1. amorphous In-Ga-Zn oxide (In:Ga:Zn = 3:2:1), O atom (bonded to 2 Ga and 1 Zn; 2.52 Å from the defect) at an O vacancy (charge +2; the missing O was bonded to 1 Ga and 3 Zn; nearest metals Zn at 2.4 Å, Zn at 2.5 Å, Zn at 2.6 Å, Ga at 2.7 Å and In at 3.1 Å): r2SCAN meta-GGA (remark: not checked against measurements; a learned potential made the glass; without the cell's charged background, about 0.2 eV higher per unit of positive charge; with the core hole its sign may differ) initial-state oxygen 1s core-electron binding energy minus its mean value in the film without defects 0.42 eV, initial-state contribution to the O 1s binding energy shift, referenced to the same atom with no defect present 0.13 eV